Task: estimate the r2SCAN result for Ga on Ge's site next to Sb on Ge's site in rutile GeO2 (P42/mnm) (charge 0).
Answer: net atomic charge from Bader analysis for one Ge atom 4.4 Å from the center of the defect 2.59 e

Task: estimate the r²SCAN on r²SCAN+rVV10 geometries result for a surface Ge atom (bonded to 3 Ge, and to O of the adsorbate; 2.8 Å below the adsorbate-free surface's top heavy atom) beside reacted O3 (split into O (on Ge) and O2 (on Ge)) on Ge(100)-(2×1):H,OH with one of each on every dimer and all OH along the same edge of the row (coverage 0.78 per nm²) (remark: other products may be lower).
Answer: Ge Bader charge (ground state) 0.65 e and net Bader charge of the core-ionized germanium atom, core-hole charge included 0.42 e